compound, space group, system, method, result
rhombohedral perovskite potassium niobate, -, -, DFT-r2SCAN, GH 45.70 GPa; VRH-averaged elastic modulus E 122.2 GPa; isotropic Poisson ratio (VRH) 0.338; longitudinal wave velocity of the polycrystalline aggregate 6.369 km s⁻¹; polycrystalline transverse sound velocity 3.154 km s⁻¹; Debye temperature derived from elastic moduli 448.1 K
Zr-Ru-Pd-Ga compound ZrRuPdGa, No. 119, "neutral missing zirconium atom (v_Zr), 32-atom cell, from the pure elements", PET-OMat-S (machine-learned potential), formation energy E_f 3.0 eV
Y4PtAl3, Pmm2, "Ga substituting for Pt, 1 in 4", vdW-DF3-opt1, energy of substitution 1.3 eV
Nb-Au compound Nb5Au, No. 65, "(100) facet, 9.2 Å film", DFT-r2SCAN, workfunction 4.5 eV